First-principles data

r2SCAN+rVV10 gives the reaction In-O + H2O → In-OH + H-O of one molecule with one In-O bond in non-crystalline In<sub>2</sub>O<sub>3</sub> (at one 2.15 Å bond picked as typical, with the attacked In bonded to 5 O, and the leaving O to 4 In at angles of 96°, 102° and 110° to the bond, before the molecule comes) (remark: a learned potential made the glass) a Bader charge of the attacked In of 1.91 e and a Bader charge of the leaving O of -1.28 e.